Within PBE, monoclinic TlBiSSe(100) surface in C2/m, monoclinic (thickness t = 7.5 Å) is found to have an ionization potential of 4.39 eV.
Within PBE+D3(BJ), a sheet of SnPtS4 in P2/m (3 layers) is found to have an ionization potential of 5.96 eV.
A 2D form of rhombohedral GeSb₂Se₄ in R3m, rhombohedral (1-layer-thick film) was studied in HSE06 (remark: doubtful), where its ionization potential equals 4.98 eV.
Within HSE06@PBE, the (11-20) surface of alpha-GeTe in R3m (8.3 Å film) is found to have an ionization potential of 4.75 eV.
pyrite-type MgTe₂(111) surface in Pa3̄, cubic (thickness t = 12.3 Å) was studied in revPBE+D3(BJ), where its ionization potential equals 5.51 eV.
A 2D form of orthorhombic ordered W₀.₅Mo₀.₅O₃ in Pmn2₁, orthorhombic (2L) was studied in LDA, where its ionization potential equals 9.07 eV.
Within PBEsol, the (11-20) surface of Zn2SeTe in P3m1 (6.2 Å film) is found to have an ionization potential of 5.65 eV.
A 2D form of trigonal CdBrI in P3m1, trigonal (4L) was studied in PBE+D3 (remark: doubtful), where its ionization potential equals 6.54 eV.
Within PBE, phenacite-type Ge₃N₄(0001) surface (thickness t = 6.2 Å) is found to have an ionization potential of 6.07 eV.
A sheet of Janus SnSSe in P3m1 (2 layers) was studied in LDA (remark: doubtful), where its ionization potential equals 6.07 eV.
Within PBEsol, tetragonal ordered In₀.₇₅Ga₀.₂₅Te(100) surface in I4̄2m, tetragonal (thickness t = 4.1 Å) is found to have an ionization potential of 4.89 eV.
tetragonal Mg₂SO(110) surface in P4/mmm, tetragonal (thickness t = 4.9 Å) was studied in PBE, where its ionization potential equals 5.74 eV.
wurtzite BN(101̄0) surface (thickness t = 6.6 Å) was studied in LDA, where its ionization potential equals 6.05 eV.
The (010) surface of In2GaAs2Sb in Imm2 (13.1 Å film) was studied in PBE, where its ionization potential equals 4.56 eV.
Within PBE+D3, a 2D form of rhombohedral ordered InSe₀.₅S₀.₅ in R3m, rhombohedral (2L) (remark: doubtful) is found to have an ionization potential of 5.71 eV.
Within PBE, beta-TaNO(001) surface in P2₁/c, monoclinic (thickness t = 7.7 Å) is found to have an ionization potential of 6.87 eV.
Within r2SCAN+D3(BJ)-ATM, chalcopyrite CdGeAs₂(110) surface in I4̄2d, tetragonal (thickness t = 8.4 Å) is found to have an ionization potential of 5.21 eV.
Within r2SCAN, a neutral missing Te atom in a sheet of WSeTe (simulation box of 36 atoms) (remark: doubtful) is found to have an ionization potential of 5.52 eV.
Within PBEsol, orthorhombic CdAs(010) surface in Pbca, orthorhombic (thickness t = 7.8 Å) is found to have an ionization potential of 4.59 eV.
Within PBEsol, zinc-blende InSb(110) surface in F4̄3m, cubic (thickness t = 6.9 Å) is found to have an ionization potential of 4.60 eV. As measured, it has an ionisation energy of 4.77 eV (single crystal, (110) face, photoelectric threshold).
Within PBEsol, orthorhombic CaMgSi(010) surface in Pnma, orthorhombic (thickness t = 8.8 Å) is found to have an ionization potential of 3.34 eV.
A 2D form of trigonal TiPI in P3m1, trigonal (2L) was studied in r2SCAN (remark: doubtful), where its ionization potential equals 3.92 eV.
Within PBE, the (11-20) surface of CdZnSeTe in P3m1 (6.4 Å film) is found to have an ionization potential of 5.58 eV.
Within r2SCAN+rVV10, a 2D form of rhombohedral InSe in R3m, rhombohedral (3L) is found to have an ionization potential of 5.76 eV.
A 2D form of rhombohedral Bi₂SSeTe in R3m, rhombohedral (3L) was studied in HSE06@PBE (remark: doubtful), where its ionization potential equals 5.91 eV.
zinc-blende HgSe(110) surface (thickness t = 6.7 Å) was studied in HSE06, where its ionization potential equals 5.88 eV. In the lab, HgSe (F-43m) shows an ionisation energy of 5.8 eV (photoelectric threshold).
orthorhombic Cd₂HgSeTe₂(010) surface in Imm2, orthorhombic (thickness t = 6.9 Å) was studied in r2SCAN, where its ionization potential equals 5.45 eV.
The (10-11) surface of lonsdaleite (C) in P63/mmc (12.5 Å film, hydrogen-capped) was studied in HSE06@PBE, where its ionization potential equals 3.61 eV.
Within PBEsol, orthorhombic HfSnS₄(110) surface in Imma, orthorhombic (thickness t = 10.3 Å) is found to have an ionization potential of 6.23 eV.
Within PBEsol, a 2D form of AlN is found to have an ionization potential of 5.42 eV.
vacancy-ordered double perovskite K₂PtBr₆(111) surface (thickness t = 18.3 Å) was studied in PW91, where its ionization potential equals 6.34 eV.
chalcopyrite CuInS₂(110) surface (thickness t = 9.9 Å) was studied in PBEsol, where its ionization potential equals 4.99 eV. When CuInS2 (I-42d) is measured, the ionisation energy is 5.05 eV.